BaCaCd4Sb4 (P2/m), +4.5% uniaxial strain along [010], other dimensions held by GGA-PBE -> strain energy 12.69 meV atom⁻¹, uniaxial stress (tension positive) 2.756 GPa